Calculated properties

| formula | space group | case | method | calculated E_LUMO − E_HOMO [eV] |
|---|---|---|---|---|
| AsB7P4Sb2 | #8 | neutral antimony-site vacancy (V_Sb) (site 1 of 2), 28-atom supercell | DFT-PBEsol | 0.000 |